compound; case; functional; remark; ¹⁷O quadrupolar coupling constant C_Q [MHz]
amorphous In-Zn oxide (In:Zn = 1:3); "O atom (bonded to 1 In and 3 Zn; 3.49 Å from the defect) at interstitial H (charge -1; as H on metal; nearest metals Zn at 1.6 Å, Zn at 1.7 Å, In at 3.0 Å, Zn at 3.0 Å and In at 3.1 Å)"; HSE06 on r2SCAN geometries; "such values missed their lab check; a learned potential made the glass; the structure isn't a minimum in HSE06; usually not the lowest form at this charge"; 3.15
amorphous phase of In-Ga-Zn-O with 3:2:1 cation stoichiometry; "O atom (bonded to 2 In, 1 Ga and 1 Zn; 2.58 Å from the defect) at an O vacancy holding one H (charge -1; as H on metal; the missing O was bonded to 1 In, 2 Ga and 1 Zn; nearest metals Ga at 1.8 Å, In at 1.9 Å, Ga at 2.3 Å, Zn at 2.3 Å and Ga at 3.5 Å)"; LAK on r2SCAN geometries; "such values missed their lab check; a learned potential made the glass; metals trap two of the electrons, and in HSE06 such forms are almost never as stable as charge +1"; -1.97
amorphous In-Ga mixed oxide with a molar In-to-Ga ratio of 1:1; "O atom (bonded to 3 In; 2.83 Å from the defect) at an O vacancy (charge +2; the missing O was bonded to 1 In and 2 Ga; nearest metals In at 2.2 Å, Ga at 2.4 Å, Ga at 2.8 Å, In at 2.9 Å and In at 3.4 Å)"; LAK on r2SCAN geometries; "such values missed their lab check; a learned potential made the glass; includes a lasting rearrangement of the glass"; 4.56
amorphous In-Ga-Zn oxide (In:Ga:Zn = 1:2:1); "O atom (bonded to 3 Ga; 2.94 Å from the defect) at an O vacancy with one H 2.4 Å away (charge -1; as H on metal; the missing O was bonded to 3 Ga; the metals nearest to the vacant site are Ga at 1.4 Å, Zn at 2.0 Å, Ga at 2.3 Å, Zn at 3.0 Å and Ga at 3.2 Å)"; LAK on r2SCAN geometries; "such values missed their lab check; a learned potential made the glass; metals trap two of the electrons, and in HSE06 such forms are almost never as stable as charge +1"; 5.12